Computed values

| Formula | System | Functional | Remark | Result |
|---|---|---|---|---|
| heavily Al-doped 4H-SiC (P6_3mc) with 6.25% substitution on the Si sublattice (3.0×10²¹ cm⁻³) | neutral dopant in a periodic supercell, hexagonal site with 4 C neighbors, undoped r2SCAN lattice parameters, 3m site symmetry, without SOC | DFT-r2SCAN | not checked against measurements; another form is close in energy, and other methods may prefer it; the mass is rough, as the band is strongly mixed | folding-corrected band slope dE/dk at the Fermi surface relative to the undoped band's 0.81 |
| gas-phase dissociation GeCl3(OCH2CF3)⁺ → GeCl3 + OCH2CF3⁺ (rearranged) | - | ωB97M-V//ωB97X-D3(BJ) | not checked against measurements | energy of dissociation at 0 K 0.72 eV |
| surface site with coordination number 5 on α-AlF3(01-12) | ligand transfer F* + HCOOH → HCOO* + HF, which hands HCOO to a top Al atom (originally bonded to 5 F), in-plane supercell area: 1.92 nm2 | RPBE//r²SCAN+rVV10 | r2SCAN+rVV10 missed its lab check on barriers; a lower path may exist | activation energy from the adsorbed state 1.75 eV; energy of the transition state relative to the isolated reactants 0.58 eV; activation energy of the reverse reaction, measured from the adsorbed products 1.41 eV |
| non-crystalline In–Ga–Zn oxide with [In]:[Ga]:[Zn] = 1:3:2 | Zn atom (bonded to 4 O; 3.35 Å from the defect) at an O vacancy holding one H (charge +1; as H on metal; the missing O was bonded to 3 Ga; nearest metals Ga at 1.7 Å, Ga at 1.9 Å, Ga at 2.0 Å, Zn at 3.5 Å and Zn at 3.5 Å) | DFT-r2SCAN | such values missed their lab check; a learned potential made the glass | C_Q(⁶⁷Zn) 18.4 MHz; EFG asymmetry parameter η 0.71 |
| bare CoSi2(111), ending in a Si-Co-Si trilayer | C atom (in CH3; bonded to 3 H, and to Si of the surface) of reacted AlMe2(OiPr) (split into C4H10AlO (on Co and Si) and CH3 (on Si)), coverage 0.91 per nm² | r²SCAN on r²SCAN+rVV10 geometries | other products may be lower | ground-state Bader charge of C -0.71 e; Bader charge of C with the core hole (hole charge included) -1.37 e; core-hole-induced increase in the adsorbate's Bader electron count (overestimates CT) 0.43 |
| Ni(110) surface carrying 2.9 adsorbed hydrogen atoms per nm², with no termination before adsorption | in-plane supercell area: 0.68 nm2 | r²SCAN+rVV10 | from a provisional projection; its electronic state is in doubt | mean H-Ni ICOHP for added hydrogen bonded to 3 Ni -1.51 eV; mean ICOBI per H–Ni bond, added H with 3 Ni neighbours 0.21 |
| anatase-phase TiO2 | (100) film at -0.5% biaxial strain, space group Imma, the ideal anatase cell's axes | DFT-PBEsol | the same calculation in PBEsol on the r2SCAN+rVV10 structure missed its lab check | a-axis high-frequency permittivity ε∞ 6.81; high-frequency dielectric constant along b 6.92; c-axis electronic dielectric constant 6.27 |
| free-standing fluorite (Fm-3m) CeO2(111) slab with 2 cation layers | unpassivated | r²SCAN+rVV10 | not checked against measurements | surface formation energy (mean of both faces) 1.04 J/m²; energy relative to the bulk cubic (fluorite, Fm-3m) phase 828.4 meV per cation; absolute value of the vacuum-level discontinuity across the film 0.00 eV |